methylated amorphous SiO2 with 2.8 × 10¹⁴ Si-CH3/cm² and 1.4 × 10¹⁴ OH/cm² (SiOCH model), bis(cyclopentadienyl)ruthenium adsorbed on a full inhibitor layer of butylphosphonic acid (bound by BuPO3H2 + OH* → PC4H10O3* + H2O; 0.7 per nm²), 1.45 nm² supercell by transition-state theory on ωB97M-V//r²SCAN+rVV10 (remark: not checked against measurements; one patch of a glass that a learned potential made; the slab may have a lower form; with estimated vibrations) -> Arrhenius activation energy of molecular desorption (250 °C) 0.71 eV, log10 of the rate constant of molecular desorption in s⁻¹ (150 °C) 7.8, log10 of the rate constant of molecular desorption in s⁻¹ (250 °C) 9.5, log10 of the rate constant of molecular desorption in s⁻¹ (350 °C) 10.5
O vacancy near the interface of monoclinic ZrO2(001) on amorphous SiO2, at a depth of 4.9 Å in amorphous SiO2 from interface 1, 2-fold coordinated by Si by r2SCAN (remark: one site in one model; shallow levels aren't counted) -> stable charge with the Fermi level at the VBM of monoclinic ZrO2 2 e, stable charge with the Fermi level at the CBM of monoclinic ZrO2 0.00 e
bare monoclinic HfO2(001), ordered monolayer of the amine C12H27N (R-NH2 → RNH2*, R = dodecyl), 3.79 molecules per nm², 1 per cell by rev-vdW-DF2 (remark: this kind of calculation missed its lab check; such changes were mostly too negative) -> change in work function on coating (the step in the vacuum level, with no band bending) -2.49 eV
outward diffusion of O at the Co/Si-terminated CoSi(100) surface, 1.3 O atoms/nm², from its most stable site up to 2.15 Å deep to that on the surface by r²SCAN+rVV10 on rescaled rev-vdW-DF2 geometries (remark: not checked against measurements; the slab may have a lower magnetic state) -> overall barrier (without zero-point energy) 0.39 eV
Br/Al(110) with 2.2 Br atoms nm⁻² adsorbed on the originally clean surface, 0.90 nm² surface cell by r²SCAN+rVV10 -> number of broken back bonds in the cell 0.0
unsupported slab model of β-Ga2O3(010) built from 10 cation layers of the C2/m crystal, indices for (a, b, c) = (12.2, 3.0, 5.8) Å, 3 HF(ads) per 69 Å² on each side by r²SCAN on r²SCAN+rVV10 geometries (remark: not checked against measurements; sensitive to the arrangement of H) -> magnitude of the difference between its faces' vacuum levels 0.00 eV
amorphous MgSiO3 with one added Ru atom, charge q = +4, E_F − E_VBM = E_g/2, mean of the per-cell minimum-energy sites by DD-PBE0 on r²SCAN geometries (remark: not checked against measurements; a learned potential made the glass) -> solution energy (against a free Ru atom) 0.57 eV
monoclinic ZrO2 (P21/c), Ge on Zr's site next to interstitial O, in its lowest form at each charge by HSE06 (remark: the supercell may bias an open shell's anisotropy; not checked against measurements) -> change in formation energy at a hydrostatic volume change of -1.5% (charge +1, Fermi level at the valence band top) 31 meV, change in formation energy at a hydrostatic volume change of +1.5% (charge +1, Fermi level at the valence band top) -74 meV, change in formation energy at -2% biaxial strain in the (001) plane (charge +1, Fermi level at the valence band top) -203 meV, change in formation energy at +2% biaxial strain in the (001) plane (charge +1, Fermi level at the valence band top) 23 meV, change in formation energy at -1% strain under uniaxial stress along [100] (charge +1, Fermi level at the valence band top) -59 meV, change in formation energy at +1% strain under uniaxial stress along [100] (charge +1, Fermi level at the valence band top) 53 meV
single layer of MoS2 in which 11.5 S per nm² have been exchanged for O, removal of one surface atom as MoO3(g), 1.40 nm² surface cell by RPBE//r²SCAN+rVV10 (remark: not checked against measurements; an upper bound; its electronic state is in doubt) -> removal energy (at the easiest site found, with any ligands taken from the surface) 8.48 eV
gaseous VF3, name: vanadium trifluoride by binary-encounter-Bethe (BEB) theory on Hartree-Fock orbitals with an ωB97M-V threshold (remark: not checked against measurements; Hartree-Fock's electronic state may differ from DFT's) -> electron-impact ionization rate coefficient (Maxwellian electrons, kT = 2 eV) 2e-17 m³/s, electron-impact ionization rate coefficient (Maxwellian electrons, kT = 3 eV) 2.5e-16 m³/s, electron-impact ionization rate coefficient (Maxwellian electrons, kT = 5 eV) 2.7e-15 m³/s, electron-impact ionization rate coefficient (Maxwellian electrons, kT = 10 eV) 2.2e-14 m³/s
aqueous conversion of [In(C6H4NO2)(H2O)4]²⁺ (octahedral, singlet, ligand bound by 1 carboxyl O and 1 ring N) to [In(C6H4NO2)(H2O)5]²⁺ (capped trigonal prismatic, singlet, ligand bound by 1 carboxyl O and 1 ring N), balanced by liquid water; ligand, in any protonation state: picolinate by LC-ωPBE-D3(BJ)/SMD//B3LYP-D4 with no outer waters (remark: not checked against measurements) -> standard Gibbs energy change at 25 °C 18.1 kJ/mol
cubic copper (Cu) (#225), stretched along [100] with all other stress components relaxed to a constant 8 GPa hydrostatic pressure, stress and strain in excess of their hydrostatic values by PBEsol (remark: not checked against measurements; in r2SCAN an instability sets in before the peak) -> ideal tensile strength (first peak of the true stress) 37.5 GPa, engineering tensile strain at the peak stress 40 %
the gas-phase ligand exchange WOCl4 + AlI3 → WOCl3I + AlClI2 by ωB97X-D3(BJ) -> W-Cl distance (reacting bond in the first reactant) 2.28 Å, W-Cl Mayer bond order (reacting bond in the first reactant) 1.10, Hirshfeld charge on the W in the first reactant 0.69 e, Al-I distance (reacting bond in the second reactant) 2.43 Å, Al-I Mayer bond order (reacting bond in the second reactant) 1.29, Hirshfeld charge on the Al in the second reactant 0.35 e
a-In-Zn-O (cation ratio In:Zn = 1:1), O atom (bonded to 3 In; 2.83 Å from the defect) at interstitial H (charge -1; as a hydroxyl; nearest metals Zn at 2.4 Å, Zn at 2.5 Å, In at 2.5 Å, In at 2.6 Å and In at 2.7 Å) by r2SCAN (remark: not checked against measurements; a learned potential made the glass; it may ionize in a larger cell; metals trap two of the electrons, and in HSE06 such forms are almost never as stable as charge +1; includes a lasting rearrangement of the glass; without the cell's charged background, about 0.2 eV higher per unit of positive charge; with the core hole its sign may differ) -> initial-state O 1s binding-energy shift (relative to its element's mean in the defect-free film) -0.39 eV, initial-state O 1s binding-energy shift (relative to the same atom without the defect) -0.20 eV
non-crystalline In–Ga–Zn oxide with [In]:[Ga]:[Zn] = 2:2:1, O atom (bonded to 1 In and 2 Ga at 1.82 to 2.31 Å), no defects, quench #2 by LAK on r²SCAN geometries (remark: such values missed their lab check; a learned potential made the glass; the sign means little, as η is near 1) -> quadrupole coupling C_Q of ¹⁷O -3.43 MHz
the reaction SiF2(CH3)2* → SiF2CH3* + CH3* on Mo(110) by RPBE//rev-vdW-DF2 (remark: not checked against measurements) -> reaction energy (each species adsorbed separately) -0.53 eV
N-site O in TiN(111)/o-phase Hf0.5Zr0.5O2/TiN(111), electrode side of interface 1, 1.2 Å from the interface, 6 Ti neighbours, 6.3×10¹³ /cm² by PBEsol (remark: one site in one model; the oxide holds a little charge at the Fermi level; only its sign was checked against measurements) -> shift of the electron barrier (positive if the effective work function rises) 0.01 eV
Ta(CH3)2Cl2* dissociation to Ta(CH3)2Cl* + Cl* over ε-TaN(10-11) with N termination by harmonic transition-state theory on optB88-vdW//rev-vdW-DF2 (remark: the same calculation in rev-vdW-DF2 missed its lab check on barriers) -> log10 of the forward rate constant in s⁻¹ (200 °C) 13.0, log10 of the forward rate constant in s⁻¹ (300 °C) 13.1, log10 of the forward rate constant in s⁻¹ (400 °C) 13.1, log10 of the backward rate constant in s⁻¹ (300 °C, per site at unit coverages) 5.5
trigonal Pd2Al3 (#164), random distribution of aluminum vacancies, Al-site fraction 10%, overall site fraction 6.0/100 by LDA on PBEsol geometries -> density of states at the Fermi level 0.31 states/(eV atom)
a Si vacancy with added 3 H near the interface of SiO2 on Si(001) (model 3), 3.4 Å into the Si from interface 1 by TASK (remark: one site in one model; one charge is only metastable; the same calculation in HSE06 missed its lab check) -> transition level above valence band of Si (+1/0) -0.19 eV
gas-phase reaction HN(CH3)2 + Si(OCH3)(OSiH3)3 → CH3OH + Si(OSiH3)3(N(CH3)2), second reactant: a molecular model of a methoxy group; surface modeled: silica by ωB97X-D3(BJ) -> transition-state entropy at 298 K and 1 bar (relative to the separated reactants, singlet path, step 2 of 2) -235.0 J/(mol K), zero-point contribution to the transition-state enthalpy (relative to the separated reactants, singlet path, step 2 of 2) 3.4 kJ/mol
CH3NC(CH3)N* → CH3CNCH3* + N* on the Sc/Si-terminated ScSi(010) surface (lattice constants c < a < b) by harmonic transition-state theory on rev-vdW-DF2 (remark: this method missed its lab check on barriers; the program warned about an electronic state) -> log10 of the forward rate constant in s⁻¹ (200 °C) 1.6, log10 of the forward rate constant in s⁻¹ (300 °C) 3.4, log10 of the forward rate constant in s⁻¹ (400 °C) 4.7, log10 of the backward rate constant in s⁻¹ (300 °C, per site at unit coverages) 8.5
InGaZnO4 (P2/m), Li on Zn's site next to N on O's site, Ga and Zn ordered in rows, charge -1, spin 1/2, on the O site with 2 Ga and 2 Zn at a mean 2.03 Å, about Cs symmetry, nucleus: O with 2 Ga at 1.85 to 2.09 Å, 1 Zn at 1.95 Å and 1 Li at 1.99 Å, 2.78 Å from the atom with the most spin, mean of 2 alike by HSE06 -> isotropic ¹⁷O hyperfine coupling a -12.5 MHz, axial ¹⁷O hyperfine coupling b (A∥ = a + 2b) -4.50 MHz, quadrupole coupling eQVzz/h of ¹⁷O -3.16 MHz, field-gradient asymmetry η 0.89, net spin on the atom (in its Voronoi cell) 0.024 electrons, net s spin on the atom (in its PAW sphere) 0.002 electrons
gas-phase dissociation HfF4(C2H4)⁺ (in loosely held pieces) → HfF3(C2H4) + F⁺ by ωB97M-V//ωB97X-D3(BJ) (remark: not checked against measurements) -> dissociation energy at 0 K 13.36 eV